Calculated properties

Formula	Symmetry	Case	Method	V/N [Å³/atom]
ZrKO3	C2/m	-	DFT (LDA)	13.9
IrPbRbH6	F-43m	-	DFT-PBEsol	13.2
GaMnGe	P4/nmm	-	PET-OMat-S (machine-learned potential)	15.2
BiNiLa	P63/mmc	-	optB88-vdW	24.9
ScGe2NbO8	I-4m2	-	DFT-r2SCAN	11.2
MgCuSe2	Cm	-	DFT-PBEsol	22.8
Ta4ON	I-4m2	-	MS0	13.0
K2Pd3Te4	Fmmm	-	DFT-HSE06	31.1
Bi2AsSe2	C2/m	-	PBEsol0	26.8
LaYSbN2	I4mm	-	DFT-r2SCAN	21.5
Na4HClBr2	P2/m	-	DFT (LDA)	21.1
PtSnTiSe6	P3m1	+3.6% (0001) biaxial strain	r²SCAN+rVV10	24.1
Al3Ni4W	I4/mmm	-	DFT-PBEsol	12.3
Al2GaP2As	I-4m2	-	GFN1-xTB (tight binding)	21.8
MoNb2TaP4	Pmm2	-	OFR2	15.4
GeSi5C5Sn	P3m1	+0.8% biaxial strain in the (0001) plane	DFT-r2SCAN	12.8